Calculated properties

Compound & System & Theory & Largest Cl-In-O angle [degrees] \\
\hline
gaseous InCl3(thf)⁺ & doublet, cation of: trichloro(tetrahydrofuran)indium & ωB97X-D3(BJ) & 108 \\
gaseous InCl3(OH2) & name: aquatrichloroindium & ωB97X-D3(BJ) & 105 \\